| Compound | Symmetry | Case | Theory | Remark | Result |
|---|---|---|---|---|---|
| monoclinic MgTi$_2$O$_2$(PO$_4$)$_2$ | P2$_1$/c, monoclinic | Al incorporated on the Ti sublattice | r2SCAN with HSE06 band edges | - | (0/−) level relative to the valence band maximum 1.87 eV; (0/−) level's depth below the conduction band minimum 3.20 eV |
| cubic HfTaFe$_4$ (110) surface | F$\bar{4}$3m, cubic | terminated by a half layer of Fe over HfTaFe$_2$ | r2SCAN | - | work function φ 4.2 eV |
| trigonal ordered Mg$_{0.5}$Zn$_{0.5}$O (11$\bar{2}$0) surface | P3m1, trigonal | terminated by MgZnO$_2$ over MgZnO$_2$, from the bulk band edges | r2SCAN | - | IP 5.6 eV |
| Cu4Zr7S16 | R3m | S vacancy, site 9b at 0.17 0.83 0.02, in the growth that favours it most | r2SCAN with HSE06 band edges | further charges may be stable | defect formation energy E^f for a mid-gap Fermi level 0.73 eV |